Within r²SCAN+U, monoclinic BaCa$_{2}$CoF$_{8}$ [No. 10] is found to have an average net Bader charge per Ba atom of 1.69 e, an average net Bader charge per Ca atom of 1.70 e, an average net Bader charge per Co atom of 1.57 e and an average net Bader charge per F atom of -0.83 e.

Within r²SCAN, tetragonal NbMnCoGa [No. 119] is found to have a formation enthalpy of -0.15 eV atom⁻¹.

hexagonal MgRh$_{6}$SiAs$_{3}$ [No. 187] was studied in r²SCAN, where its dip position in the reflection spectrum equals 520 nm and its reflectance at the dip equals 46 %.

tetragonal Ba$_{3}$Lu$_{2}$O$_{7}$ [No. 139] was studied in r²SCAN, where its plasma energy ħω_p equals 2.08 eV, its root-mean-square Fermi velocity equals 3.20 ×10⁵ m/s, its electrical resistivity times electron MFP equals 42.6 ×10⁻¹⁶ Ω m², its lowest Drude plasma frequency equals 0.45 eV, its max. plasma freq. equals 2.52 eV and its best-axis ρλ equals 30.0 ×10⁻¹⁶ Ω m².

Within r²SCAN, TiNi6Zn5 [P2/m] is found to have a R(450 nm) of 54 %, a R(550 nm) of 60 %, a R(633 nm) of 61 % and a R(650 nm) of 60 %.

tetragonal Ca$_{2}$AgAu$_{4}$Zn$_{3}$ [No. 115] was studied in r²SCAN, where its formation enthalpy equals -0.48 eV atom⁻¹.

monoclinic MgAs$_{2}$Se$_{4}$ [No. 12] was studied in r²SCAN, where its hole effective mass at 2 degrees from the crystallographic c direction equals 0.54 m_0, its hole effective mass along b equals 0.56 m_0 and its effective mass of holes at 2° to the bc-plane normal equals 1.4 m_0.

Within r²SCAN, tetragonal NiPtZn$_{2}$ [No. 139] is found to have an imaginary part of the interband dielectric function at 3 eV of 11 and an imaginary part of the interband dielectric function at 5 eV of 6.7.